orthorhombic IrRhSn (#62) by SCAN -> density of states within about 0.4 eV of the Fermi energy 0.599 states/eV per atom
tetragonal Ti2Co3Ni4Al5 (#99), Li_Ni (site 3 of 4), 25% Li doping by PBEsol+SOC -> density of states within about 0.4 eV of the Fermi energy 0.691 states/eV per atom, total spin moment per cell 0.364 μB, largest local spin magnetic moment μ_spin 0.242 μB, maximum absolute site-resolved orbital moment m_orb 0.004 μB